DFT results

compound & space group & functional & volume per atom [Å3/atom] \\
\hline
CsKNaP & P-3m1 & PBEsol & 33.9 \\
chalcopyrite zinc silicon diphosphide & I$\bar{4}$2d & HSE06 & 19.1 \\